Calculated properties

* fluorinated wurtzite ZnO(10-10) (F coverage 11.9 nm⁻²), surface Zn atom (bonded to 2 O and 2 F, and to O of the adsorbate; 2.6 Å below the adsorbate-free surface's top heavy atom) beside reacted hexafluoroacetylacetone (enol) (split into C5HF6O2 (on Zn) and H (on O)), adsorption density 0.75 nm⁻²: PBEsol ΔSCF on r2SCAN+rVV10 geometries (remark: its lab check passed, but had no case like this; the surface is metastable, as it has a lower form; other products may be lower) ΔBE(Zn 2p3/2) vs. the substrate peak 0.65 eV